Calculated properties

Formula & Symmetry & Theory & Bulk modulus [GPa] \\
\hline
BaGeLaPd$_{4}$Si$_{3}$ & P4/mmm & r2SCAN meta-GGA & 77 \\
NiCr7N8 & P4/mmm & r2SCAN meta-GGA & 267 \\
InTaSe2 & P-6m2 & r2SCAN+rVV10 & 53 \\
P4S3I2 & Pnma & r2SCAN+rVV10 & 12 \\
YFe15InSi15O48 & P1 & r2SCAN+U & 79 \\
normal spinel nickel(II) aluminate & - & r2SCAN meta-GGA & 211 \\
In8SeS5Cl6 & Cm & r2SCAN+rVV10 & 22 \\
CsF$_{4}$La & Pnma & r2SCAN meta-GGA & 58 \\